The removal of one surface atom as SiBr(g) on Si(110), with one H on each top Si atom, after replacing 9.6 H per nm² by Br (1.25 nm² cell) was studied in rev-vdW-DF2//r2SCAN+rVV10 (remark: not checked against measurements; a rebuilt layer, which a real surface needn't reach; an upper bound), where its lowest removal energy found among the sites, with any ligands supplied by the surface equals 4.80 eV.